Simulation summary

MACE-MPA-0+D3(BJ) (machine-learned potential) gives Rb6OBr4 in R-3c a formation energy per atom of -1.78 eV/atom.